BEEF-vdW gives the TiMnRhGe (110) surface [F4̄3m] (film 10.5 angstroms in thickness) a largest spin moment on one atom of 2.835 μB.

TM predicts that Mn substituting for Pb in Ti6Pb2O [P-3m1] (1 in 6) has a density of states within about 0.4 eV of the Fermi level of 1.030 states/eV per atom, a spin polarisation near the Fermi level of 5.29 %, a net spin moment of the cell of 3.186 μB and a largest spin moment on one atom of 3.146 μB.

PET-MAD-S 1.6 (machine-learned potential) gives Hf₃Pd₄Si₄ [Immm] a shear modulus (Hill average) of 79.87 GPa, a Young's modulus (Hill average) of 207.7 GPa and a Poisson's ratio (Hill average) of 0.300.

HSEsol predicts that the Hf_Sn⁰ defect in a sheet of HfSnPtSe₆ (36-atom supercell) has a theoretical widest gap near the Fermi level of 1.552 eV and a theoretical gap between filled and empty levels of 1.552 eV.

rev-vdW-DF2 gives the Zr_Ti⁰ defect (site 1 of 3) in Zr₂Ti₃NbN₆ [Pm] (vs. pure elements, 24 atoms/cell) (remark: doubtful: it includes the strain energy of another functional's geometry) a formation energy of 0.04 eV.

r2SCAN gives CuZnRhO₄ [Imma] a lattice constant a of 5.719 Å, a lattice constant b of 6.015 Å and a lattice constant c of 8.809 Å.

r2SCAN predicts that NbW₃CoNi₃Ge₄ [Pm] has a formation energy of -0.11 eV/atom.

PBEsol+D3(BJ) predicts that the V_Ge⁰ defect in Cs₂GeBr₆ [Fm3̄m] (vs. pure elements, 36 atoms/cell) (remark: doubtful: it includes the strain energy of another functional's geometry) has a formation energy of 4.91 eV.

PBEsol+D3(BJ) gives Cu₃AsS₄ [I4̄2m] a density of states within about 0.4 eV of the Fermi level of 0.231 states/eV per atom.

PBEsol gives the Mo_V defect in ZrVRh₆ [P4/mmm] (1 in every 4 substituted) a substitution energy of 0.40 eV.

r2SCAN-L gives the S_P defect (site 4 of 4) in In₃Al₃P₄As₂ [P3m1] (1 in every 12 substituted) (remark: doubtful: it includes the strain energy of another functional's geometry) a substitution energy of 0.37 eV.

r2SCAN gives a sheet of Ta3CSe3 a lattice constant a of 5.729 Å, a lattice constant b of 9.923 Å and a height between the outermost atoms of 5.903 Å.